(10$\bar{1}$4) NiCl$_{2}$, reaction Ni(PEt3)* + PEt3(g) → Ni(PEt3)2* at a top Ni atom (originally bonded to 5 Cl), 1.44 nm² supercell | rev-vdW-DF2//r2SCAN+rVV10 (remark: not checked against measurements; another spin state is close in energy; its electronic state is in doubt) | reaction energy of the ligand's uptake -0.92 eV
a-In-Ga-O (cation ratio In:Ga = 3:1), O atom (bonded to 4 In; 2.87 Å from the defect) at an O vacancy (charge 0; the missing O was bonded to 4 In; nearest metals In at 1.8 Å, In at 2.2 Å, In at 2.3 Å, In at 2.4 Å and Ga at 3.6 Å) | r2SCAN (remark: such values missed their lab check; a learned potential made the glass) | ¹⁷O quadrupolar coupling constant C_Q 3.00 MHz | η$_{Q}$ 0.34